Simulation summary

According to PET-MAD-S 1.6 (machine-learned potential), ZrHf$_2$Nb$_2$N$_5$ (Imm2) has a ΔH$_f$ of -1.6 eV atom⁻¹.
According to PBE, a neutral Li vacancy (next to 1 Br and 5 Cl) in Li4Cl3Br (Cmmm) (32-atom cell) has a mean outward NN displacement Δr around the defect of 0.077 angstrom and a maximum host-atom displacement of 0.194 angstrom.
According to PBE, diniobium carbide (Nb$_2$C) (P$\bar{3}$m1) has an a-axis length of 3.136 angstrom, a c-axis lattice parameter of 4.986 angstrom, a mass per unit volume of 7.738 g/cm3, an avg. NN distance r$_{NN}$ of 2.197 angstrom and a minimum distance between any two atoms of 2.197 angstrom. As measured, Nb2C (P-3m1) has a = 3.128, c = 4.974 Å (Mo2C type, pseudohexagonal) and a density of 7.85 g/cm³ (Mo2C type, x-ray).
At the PBEsol level, the (110) RuCoSi$_4$ surface (C2/m) (7.1 Å slab) shows an E$_{vac}$ − E$_F$ of 4.8 eV.
According to PBE+D3, neutral Va$_{Ga}$ in InGaMgO$_4$ (R3m) (supercell size: 28 atoms) has a total spin moment per cell of 3 μB and a maximum site-projected spin moment of 0.691 μB.
According to PET-OMat-S (machine-learned potential), Hg$_{Ga}$ in IGZO (InGaZnO$_4$) (R3m) (site fraction 1/4) has a substitution energy E$_{sub}$ of 5.4 eV.
At the PET-MAD-S 1.6 (machine-learned potential) level, PbSnSSe (R3m) (remark: without LO-TO splitting) shows a highest Γ-point phonon frequency of 177 cm⁻¹.
At the PBE0@PBE level, the (010) facet of tantalum pentoxide (Ta$_2$O$_5$) (Cmmm) (6.6 Å slab) shows a calculated energy band gap of 4.4 eV. When bulk Ta2O5 (phase not stated) is measured, the band gap is 4.2 eV (300 K).
According to PBEsol, Ca$_{Mg}$ (site 2 of 2) in kotoite-type Mg$_3$B$_2$O$_6$ (site fraction 1/12) has a substitution energy E$_{sub}$ of -0.2 eV.
According to PBEsol, the (100) LaNiBP surface (P4/nmm) (6.0 Å slab) has an avg. NN distance r$_{NN}$ of 2.133 angstrom, a film thickness (nucleus to nucleus) of 4.505 angstrom and a minimum distance between any two atoms of 1.862 angstrom.
According to RPBE, Fe$_2$Mn (P$\bar{3}$m1) (remark: not the ground state; doubtful) has a mean density of states in a window of roughly ±0.4 eV centred on E$_F$ of 1.425 states/eV per atom, a spin polarization near the Fermi level of -6.74 % and a maximum site-projected spin moment of 0.934 μB.
At the PBEsol level, the (0001) ilmenite cadmium metastannate surface (5.0 Å slab) shows a conduction band minimum below the vacuum level of 4.1 eV.